[r2SCAN] ThCr2Si2-type Rh2SrAs2, (101) slab, As termination above Rh: outer atoms move out from slab middle (As) = 0.03 Å
[r2SCAN+rVV10] monoclinic SrNi(CN)4·5H2O [#12], (11-2) slab, SrN2H2 termination above C2N2H3O2: outer atoms move out from slab middle (N) = 0.09 Å, outer atoms move out from slab middle (Sr) = -0.94 Å
[r2SCAN+rVV10] rhombohedral Bi [#166], (01-12) slab, Bi termination above Bi: outer atoms move out from slab middle (Bi) = -0.31 Å
[r2SCAN] Sc2MgTi [P4/mmm], (101) surface, ending in half a plane of Ti over Sc: outer atoms move out from slab middle (Ti) = -0.29 Å
[r2SCAN+rVV10] orthorhombic Bi3Rh [#62], (100) slab, Bi termination above RhBi: outer atoms move out from slab middle (Bi) = 0.12 Å
[r2SCAN] SrCaSn [Pnma], (001) surface, ending in Sr over Sn: outer atoms move out from slab middle (Sr) = -0.17 Å
[r2SCAN] W3Mo [P2/m], (011) surface, ending in half a plane of Mo over W: outer atoms move out from slab middle (Mo) = -0.20 Å
[r2SCAN] orthorhombic WYC2 [#62], (100) slab, C termination above C and YW: outer atoms move out from slab middle (C) = -1.72 Å